Computed values

## HfPt2S6 [R-3], sheet, 1 layer
rVV10 results
ionization potential: 6.36 eV

## ZnAuLaAs2 (11-20) surface [P3m1], d_slab = 8.6 Å
GGA-PBEsol results
ionization potential: 3.92 eV

## AlCoLa2O6 (11-20) surface [R-3], d_slab = 10.7 Å
WC results
ionization potential: 5.01 eV

## Li6AsSb (11-20) surface [P-6m2], d_slab = 9.0 Å
GGA-PBEsol results
ionization potential: 4.00 eV

## Ga2In3P5 (100) surface [C2], d_slab = 18.0 Å
DFT-LDA results
ionization potential: 4.73 eV

## SrGe2As2 [R-3m], sheet, 1 layer
HSEsol results
ionization potential: 4.67 eV

## Mn2CdBr6, 2D sheet
GAM results
ionization potential: 6.48 eV

## GaIn3P2Sb2 (11-20) surface [R3m], d_slab = 8.6 Å
r2SCAN+D3(BJ)-ATM results
ionization potential: 5.09 eV

## SrScCuTe3 [P21/m], (010) surface, 4.2 Å film
MS1 results
ionization potential: 5.28 eV

## β-RbSiH3 (110) surface, d_slab = 14.0 Å
HISS+SOC results
ionization potential: 4.77 eV

## Y3C2 (11-20) surface [P-3m1], d_slab = 7.2 Å
HSE results
ionization potential: 2.44 eV

## SnCdTlKTe4 (010) surface [I222], d_slab = 4.2 Å
HSE results
ionization potential: 5.80 eV

## GaKH2 (001) surface [Cmcm], d_slab = 18.0 Å
WC results
ionization potential: 2.70 eV

## Hg2Cd2MgS5 (100) surface [I-4m2], d_slab = 8.3 Å
HISS+SOC results
ionization potential: 6.76 eV

## Sr5N2Se2 (110) surface [C2/m], d_slab = 9.2 Å
DFT-LDA results
ionization potential: 3.85 eV

## CdNaSbS3 (110) surface [C2/c], d_slab = 8.5 Å
HSE results
ionization potential: 5.22 eV

## HgMgS2 (010) surface [Pmc21], d_slab = 7.0 Å
GGA-PBEsol results
ionization potential: 6.26 eV

## Hf3Zr2S2Se8 [Cm], sheet, 1 layer
r2SCAN+D3(BJ) results
ionization potential: 6.02 eV

## AuSrP (11-20) surface [P-6m2], d_slab = 8.5 Å
GGA-PBEsol results
ionization potential: 3.44 eV

## InP (100) surface [P42/mnm], d_slab = 10.8 Å
r²SCAN results
ionization potential: 5.48 eV
expt.: InP (F-43m): ionisation energy = 5.65 eV ((100) face, cleaned and annealed surface, UV photoemission)

## CrNa2O4 (100) surface [I-42m], d_slab = 11.0 Å
WC results
ionization potential: 6.36 eV

## CsNaPtAs2 [Cmcm], (100) surface, 6.8 Å film
r²SCAN results
ionization potential: 1.31 eV

## ZnCu2SiS3Te (010) surface [Cm], d_slab = 11.3 Å
DFT-LDA results
ionization potential: 5.53 eV

## ReCs2FBr5 (100) surface [I4mm], d_slab = 11.2 Å
r2SCAN+D3(BJ) results
remark: not the ground state
ionization potential: 5.87 eV

## SnTiS4 (001) surface [P21/c], d_slab = 9.1 Å
HSE results
ionization potential: 5.81 eV

## Cu2NaKTe2 (11-20) surface [P-3m1], d_slab = 11.0 Å
PBEsol+D3(BJ) results
ionization potential: 4.12 eV

## LuFrS2 (11-20) surface [R-3m], d_slab = 4.0 Å
mTASK results
ionization potential: 5.08 eV

## CoKRb2H6 (110) surface [Fm-3m], d_slab = 11.7 Å
HISS results
ionization potential: 5.16 eV

## Zn3MgO4 (001) surface [C2/m], d_slab = 11.1 Å
HSEsol results
ionization potential: 6.87 eV

## Zr3N4 [R-3m], (11-20) surface, 6.8 Å film
HISS results
ionization potential: 4.52 eV

## Pb5SSe3Te (010) surface [Cm], d_slab = 6.5 Å
HISS results
ionization potential: 5.05 eV

## InGaSTe [R3m], sheet, 2 layers
rVV10 results
remark: doubtful
ionization potential: 6.10 eV